Computed values

## KAgScTe3 (P21/m)
r2SCAN+rVV10 results
calculated band gap with spin-orbit coupling: 0.00 eV

## tetragonal Sn2KBr5 (I4/mcm, #140)
r2SCAN+rVV10 shifted to the HSE06 gap results
onset of direct absorption at 1 per μm: 3.24 eV
calculated onset above band gap: 0.27 eV
onset of direct absorption at 10 per μm: 3.41 eV
direct absorption at 589 nm: 0.00 per μm
efficiency of an ideal solar cell 0.5 μm thick by direct absorption: 2.4 %